First-principles data

Formula  Case  Method  Largest harmonic wavenumber from the guest-only partial Hessian (sheet frozen) [cm-1]  2nd highest harmonic wavenumber of the guest with the sheet frozen [cm-1]  3rd highest harmonic vibrational frequency of the guest (sheet fixed) [cm-1]
one fluorine atom on suspended monolayer 1H-WSe₂ with a single top-side selenium vacancy  where it lands from above  r2SCAN+rVV10  372  314  247
one C atom on freestanding graphene with an SW defect  where it lands  r2SCAN+rVV10  986  740  380